Task: estimate the HSE result for BaAgScTe3 in Cmcm (remark: with a line 94% as strong at 74 cm⁻¹).
Answer: frequency of the strongest Raman line in HSE06 136 cm⁻¹

Task: estimate the HSE result for orthorhombic LaTeCl in Pnma, No. 62 (remark: with a line 97% as strong at 67 cm⁻¹).
Answer: frequency of the strongest Raman line in HSE06 103 cm⁻¹

Task: estimate the HSE result for popovite (Cu5O2(AsO4)2) (remark: with a line 85% as strong at 66 cm⁻¹).
Answer: frequency of the strongest Raman line in HSE06 867 cm⁻¹

Q: What does HSE06+D3 give for orthorhombic CsLi2BS3 in Pnma, No. 62 (remark: with a line 67% as strong at 64 cm⁻¹)?
A: The frequency of the strongest Raman line in HSE06 is 57 cm⁻¹.

Q: What does HSE give for orthorhombic LaTiO3 in Pnma, No. 62 (remark: with a line 74% as strong at 315 cm⁻¹)?
A: The frequency of the strongest Raman line in HSE06 is 654 cm⁻¹.

Q: What does HSE give for monoclinic CrTaO4 in P2/c, No. 13 (remark: with a line 92% as strong at 116 cm⁻¹)?
A: The frequency of the strongest Raman line in HSE06 is 635 cm⁻¹.

Q: What does HSE give for cubic CaCu3Sn4O12 in Im-3, No. 204 (remark: with a line 97% as strong at 517 cm⁻¹)?
A: The frequency of the strongest Raman line in HSE06 is 416 cm⁻¹.

Task: estimate the HSE result for tetragonal TiGeO4 in I4_1/amd, No. 141 (remark: with a line 87% as strong at 280 cm⁻¹).
Answer: frequency of the strongest Raman line in HSE06 145 cm⁻¹

Q: What does HSE give for orthorhombic SrBiO2Cl in Cmcm, No. 63 (remark: with a line 93% as strong at 179 cm⁻¹)?
A: The frequency of the strongest Raman line in HSE06 is 560 cm⁻¹.